When In-site Ag (Ag_In) in Rh3In3Ga [R-3m, No. 166] (dopant: Ag, 16.7%) is calculated with HSE06, the density of states within about 0.4 eV of the Fermi level is 0.342 states/eV per atom.

We ran HSE06 on Ba-site Sr (Sr_Ba) in BaZnIn4 [P2_1/m, No. 11] (1/4 substitution) and found that its substitution energy is 0.24 eV.

We ran PBEsol on Co-site Ni (Ni_Co) in Nb2Fe3Co [R-3m, No. 166] (1/4 substitution) and found that its substitution energy is -0.05 eV.

When the Hf2NbAg (110) surface [P4/mmm, No. 123] (4.8 Å thin film) is calculated with r2SCAN, the calculated band gap is 0.00 eV.

We ran HSE12 on a (001) film of ScAlN2 (about 8 Å thick ({100} on the underlying cubic axes)) and found that its electron affinity is 1.45 eV.

We ran HSE06 on the SrNi3Ge2 (10-10) surface [P6_3/mmc, No. 194] (3.5 Å thin film) and found that its density of states within about 0.2 eV of the Fermi level is 0.642 states/eV per atom.

We ran MACE-MPA-0 (machine-learned potential) on Hf3Zr2Mn [Cmmm] and found that its bulk modulus is 110 GPa.

We ran vdW-DF3-opt1 on the Ti2Mo2N3 (100) surface [I4/mmm, No. 139] (4.2 Å thin film) and found that its calculated band gap is 0.00 eV.

We ran HSE06 on the (11-20) surface of Fe2Si [P-3m1] (3.9 Å film) and found that its calculated band gap is 0.00 eV.

When the ordered CdSe0.5Te0.5 (100) surface [Pmn2_1, No. 31] (6.7 Å thin film) is calculated with LDA, the ionization energy is 5.62 eV.

We ran mTASK on the K2TlBr3 (001) surface [Immm, No. 71] (20.9 Å thin film) and found that its ionization energy is 5.26 eV.

We ran r²SCAN-L on the TiTaIr2 (110) surface [P4/mmm, No. 123] (10.2 Å thin film) and found that its density of states within about 0.2 eV of the Fermi level is 0.725 states/eV per atom.